## amorphous SiO2 with 4.1 OH per nm², reaction O-H* + Ti(NMe2)4 → O-Ti(NMe2)3* + HNMe2 (Ti(NMe2)4 = tetrakis(dimethylamido)titanium) at a full inhibitor layer of acetic acid (bound by AcOH + OH* → C2H3O2* + H2O; 3.4 per nm²), 1.45 nm² cell, gas at 10 Pa
transition-state theory on r2SCAN+rVV10 results
remark: not checked against measurements; from a constrained structure, not a true saddle; one patch of a glass that a learned potential made; the slab has a lower form; with estimated vibrations
log10 of the attempt frequency for reaction from the adsorbed state in s⁻¹ at 250 °C: 9.8
common logarithm of the forward reaction rate coefficient (per second, from the adsorbed state) at 250 °C: 1.5

## bare (110) face of tungsten, reaction Hf(OiPr)4 → C12H27HfO4* + H* (by C-H scission; Hf(OiPr)4 = tetraisopropoxohafnium) at a full inhibitor layer of aniline (bound by aniline → C6H6N* + ½ H2; 2.0 per nm²), supercell area 1.48 nm², p<sub>gas</sub> = 10 Pa
transition-state theory on r2SCAN+rVV10 results
remark: not checked against measurements; with estimated vibrations
log10 of the attempt frequency for reaction from the adsorbed state in s⁻¹ at 250 °C: 13.1
common logarithm of the forward reaction rate coefficient (per second, from the adsorbed state) at 250 °C: -0.7

## bare (0001) face of ruthenium, reaction Hf(OiPr)4 → Hf(OiPr)3* + OiPr* (Hf(OiPr)4 = tetraisopropoxohafnium) at a full inhibitor layer of butanethiol (bound by BuSH → C4H9S* + ½ H2; 5.7 per nm²), supercell area 1.57 nm², p<sub>gas</sub> = 10 Pa
transition-state theory on r2SCAN+rVV10 results
remark: not checked against measurements; a surface atom is drawn up, over an unknown barrier; from a constrained structure, not a true saddle; its electronic state is in doubt; with estimated vibrations
log10 of the attempt frequency for reaction from the adsorbed state in s⁻¹ at 250 °C: 10.7
common logarithm of the forward reaction rate coefficient (per second, from the adsorbed state) at 250 °C: -66.2

## amorphous Si<sub>3</sub>N<sub>4</sub> with 4.3×10¹⁴ cm⁻² NH<sub>2</sub> and 4.3×10¹⁴ cm⁻² NH, reaction N-H* + Hf(MeCp)2Me2 → N-Hf(MeCp)2Me* + CH4 (Hf(MeCp)2Me2 = dimethylbis(methylcyclopentadienyl)hafnium) at a full inhibitor layer of acetic acid (bound by AcOH + NH2* → C2H3O2* + NH3; 4.3 per nm²), less one molecule per cell,, supercell area 1.16 nm², p<sub>gas</sub> = 10 Pa
transition-state theory on r2SCAN+rVV10 results
remark: not checked against measurements; crowded by its periodic images; its edge-sharing tetrahedra may be unusually reactive; one patch of a glass that a learned potential made; the slab has a lower form; with estimated vibrations
log10 of the attempt frequency for reaction from the adsorbed state in s⁻¹ at 250 °C: 12.0
common logarithm of the forward reaction rate coefficient (per second, from the adsorbed state) at 250 °C: -5.9

## amorphous Al<sub>2</sub>O<sub>3</sub> with 7.2 OH/nm², reaction [C2F3O2]* + MoO2Cl2 → Cl* + [C2F3O2]MoO2Cl* at a full inhibitor layer of CF3COOH (bound by CF3COOH + OH* → C2O2F3* + H2O; 3.6 per nm²), less one molecule per cell,, supercell area 1.11 nm², p<sub>gas</sub> = 10 Pa
transition-state theory on r2SCAN+rVV10 results
remark: not checked against measurements; one patch of a glass that a learned potential made; the slab has a lower form; with estimated vibrations
log10 of the attempt frequency for reaction from the adsorbed state in s⁻¹ at 400 °C: 13.2
common logarithm of the forward reaction rate coefficient (per second, from the adsorbed state) at 400 °C: 0.4

## bare (110) face of molybdenum, reaction Mo(PhEt)2 → Mo(PhEt)* + PhEt* (Mo(PhEt)2 = bis(ethylbenzene)molybdenum) at a full inhibitor layer of butanethiol (bound by BuSH → C4H9S* + ½ H2; 5.9 per nm²), less one molecule per cell,, supercell area 1.54 nm², p<sub>gas</sub> = 10 Pa
transition-state theory on r2SCAN+rVV10 results
remark: not checked against measurements; from a constrained structure, not a true saddle; the inhibitors move aside, over an unknown barrier; with estimated vibrations
log10 of the attempt frequency for reaction from the adsorbed state in s⁻¹ at 250 °C: 13.7
common logarithm of the forward reaction rate coefficient (per second, from the adsorbed state) at 250 °C: -68.7

## bare (111) face of copper, reaction HfCp(NMe2)3 → Hf(C5H5)(NMe2)2* + NMe2* (HfCp(NMe2)3 = (cyclopentadienyl)tris(dimethylamido)hafnium) at a full inhibitor layer of 1,3-dimethylimidazol-2-ylidene (bound by IMe → C5H7N2* + ½ H2; 3.4 per nm²), less one molecule per cell,, supercell area 1.48 nm², p<sub>gas</sub> = 10 Pa
transition-state theory on r2SCAN+rVV10 results
remark: not checked against measurements; the inhibitors move aside, over an unknown barrier; with estimated vibrations
log10 of the attempt frequency for reaction from the adsorbed state in s⁻¹ at 250 °C: 9.8
common logarithm of the forward reaction rate coefficient (per second, from the adsorbed state) at 250 °C: -18.1